Relaxed structures from a DFT study of the aqueous cleavage of the Ge-O bond of Ge(SiH3)3-OH (a cluster model of SiGe) by OH⁻; 3 further explicit waters

They can include metastable forms and fragments. Learned potentials proposed many of the starting structures.

The reactants' complex (1 Ge, 17 H, 5 O and 3 Si atoms, charge -1, singlet), relaxed in B3LYP-D4 in a continuum of water:
26
pbc="F F F"
Si -1.791 -0.909 -2.15
Ge -0.82 -0.405 -0.009
Si -1.348 -2.114 1.598
Si -1.587 1.736 0.778
O 0.962 -0.35 -0.206
O 2.11 0.419 1.993
O 2.227 2.96 0.796
O 1.913 -2.567 -1.215
O 1.665 1.692 -1.649
H -1.448 0.149 -3.138
H -3.274 -1.008 -2.069
H -1.266 -2.204 -2.664
H -2.814 -2.194 1.842
H -0.677 -1.826 2.895
H -0.882 -3.446 1.125
H -0.969 2.072 2.088
H -1.244 2.813 -0.189
H -3.066 1.726 0.953
H 1.446 0.328 2.692
H 1.649 0.077 1.149
H 2.027 2.636 -0.111
H 2.202 2.135 1.331
H 1.222 -2.891 -1.811
H 1.533 -1.709 -0.829
H 1.37 0.871 -1.119
H 0.859 2.011 -2.081

The products' complex (1 Ge, 17 H, 5 O and 3 Si atoms, charge -1, singlet), relaxed in B3LYP-D4 in a continuum of water:
26
pbc="F F F"
Si 2.522 -1.245 0.839
Ge 0.198 -0.688 0.571
Si -0.795 -2.047 -1.148
Si -0.997 -0.958 2.64
O 1.068 1.39 -2.293
O 1.313 2.599 1.794
O -2.353 1.684 -0.491
O 0.094 1.036 0.088
O -1.601 1.321 -3.174
H 3.153 -0.356 1.853
H 3.25 -1.064 -0.447
H 2.7 -2.655 1.28
H -2.226 -1.693 -1.346
H -0.088 -1.865 -2.444
H -0.722 -3.488 -0.78
H -2.415 -0.536 2.475
H -0.985 -2.376 3.094
H -0.39 -0.123 3.711
H 1.57 0.588 -2.504
H 0.846 1.986 1.135
H -2.912 0.982 -0.129
H -1.403 1.428 -0.22
H 0.727 1.242 -1.343
H 2.071 2.085 2.107
H -1.99 1.433 -2.277
H -0.634 1.318 -2.992

An intermediate (1 Ge, 17 H, 5 O and 3 Si atoms, charge -1, singlet), relaxed in B3LYP-D4 in a continuum of water:
26
pbc="F F F"
Si -0.309 2.052 -1.23
Ge 0.5 -0.066 -0.475
Si 2.798 -0.31 0.128
Si -1.082 -1.721 0.213
O 0.193 0.783 1.566
O 0.669 -0.92 -2.29
O -2.328 1.277 2.155
O -1.734 -1.068 -3.435
O 1.014 -0.759 3.547
H -1.762 2.177 -0.931
H -0.132 2.241 -2.696
H 0.391 3.167 -0.536
H 3.276 0.85 0.925
H 3.667 -0.432 -1.076
H 2.995 -1.538 0.946
H -0.909 -2.08 1.644
H -2.473 -1.227 0.031
H -0.934 -2.962 -0.593
H 0.695 1.606 1.658
H 1.263 -0.402 -2.854
H -1.363 1.104 1.915
H -2.763 1.445 1.307
H -2.269 -0.393 -2.992
H -0.826 -0.99 -3.019
H 0.723 -1.652 3.311
H 0.7 -0.182 2.782
